| Formula | Symmetry | Case | Functional | Remark | Result |
|---|---|---|---|---|---|
| WC-type MoC | - | - | HLE17 | - | density of states N(E) averaged over approximately E_F ± 0.2 eV 0.238 states/eV per atom; ⟨v_F⟩ 5.505 10⁵ m/s |
| CaPO3 | R-3 | - | DFT-r2SCAN | - | computed band gap 1.89 eV |
| Nb2ScLuSi2 | Ima2 | - | DFT-r2SCAN | - | density of states N(E) averaged over approximately E_F ± 0.4 eV 0.684 states/eV per atom |
| coesite (SiO2) | C2/c | +2% biaxial strain in the (100) plane, other dimensions held | SevenNet-0 (machine-learned potential) | - | strain energy 7.153 meV per atom; average in-plane stress (tensile positive) 4.942 GPa |
| TiCoScSi2 | C2/m | - | DFT-r2SCAN | - | E_f -0.78 eV atom⁻¹ |
| C8H4N2S2 | P21/c | - | r2SCAN+D3(BJ) | doubtful | conduction-band effective mass 6.23 m₀ |
| Li2O8IBr | I-4m2 | - | DFT (LDA) | - | computed direct band gap 2.538 eV |
| AuK2Rb2Br2Cl | P2/m | (001) in-plane biaxial strain of +3.6%, no out-of-plane cell relaxation | DFT (LDA) | - | strain energy 12.23 meV per atom; average in-plane stress (tensile positive) 1.527 GPa |
| SnNaSb | P63mc | - | DFT-HSE06 | - | computed band gap 0.16 eV |
| IrCu3Nb2 | P63/mmc | - | MACE-MPA-0 (machine-learned potential) | - | compression modulus 197 GPa |
| HfTi3MoSe10 | P3m1 | - | rev-vdW-DF2 | - | E_f -1.03 eV atom⁻¹ |
| Ga2IrBa | P63/mmc | - | WC | - | density of states N(E) averaged over approximately E_F ± 0.2 eV 0.790 states/eV per atom |
| Sn4Cu2La3 | C2/m | -2% equibiaxial strain in (100) | PET-OMAD-S (machine-learned potential) | - | average in-plane stress (tensile positive) -1.442 GPa |
| Pt4IrCo | Cmmm | - | MACE-MPA-0 (machine-learned potential) | - | Voigt–Reuss–Hill shear modulus 96.93 GPa; modulus of elasticity (Hill average) 259.2 GPa; ν (Hill average) 0.337; speed of sound (longitudinal, polycrystalline) 4.523 km s⁻¹; shear sound speed (polycrystalline) 2.241 km s⁻¹; Debye characteristic temperature from elastic data 305.1 K |
| PdPt3Se8 | R-3m | lattice parameters set to Pt3PdS8 values | HSE06+D3(BJ) | - | computed band gap 0.00 eV |
| Ag3Rb3As2 | R-3m | - | DFT-r2SCAN | - | computed direct band gap 1.649 eV |
| Ga2InBP4 | Imm2 | - | sX-LDA | doubtful: it includes the strain energy of another functional's geometry | total-energy difference E − E(ordered Amm2) -24.67 meV per atom |
| Ag7YO12 | Im-3 | - | DFT-r2SCAN | - | density of states N(E) averaged over approximately E_F ± 0.4 eV 0.322 states/eV per atom |
| CClAs | I4mm | - | HSE06+D3 | - | computed band gap 3.99 eV |
| Hf2Ta2SSe7 | P3m1 | - | HSE06+D3(BJ) | - | density of states N(E) averaged over approximately E_F ± 0.4 eV 0.285 states/eV per atom |
| IrRuLaAsP | C2221 | - | DFT-r2SCAN | - | mean atomic volume 18.7 A^3/atom |
| Li4MgP2 | P42/mnm | - | DFT-PBEsol | - | conduction-band effective mass 0.54 m₀ |
| ZrTi2Se4Te2 | P-3m1 | - | DFT-r2SCAN | - | density of states N(E) averaged over approximately E_F ± 0.2 eV 0.261 states/eV per atom |
| FeHf3 | P4/mmm | - | DFT (LDA) | - | density of states N(E) averaged over approximately E_F ± 0.2 eV 1.219 states/eV per atom; ⟨v_F⟩ 2.784 10⁵ m/s; degree of spin polarisation around E_F 4.45 %; maximum local spin moment 0.212 μ_B |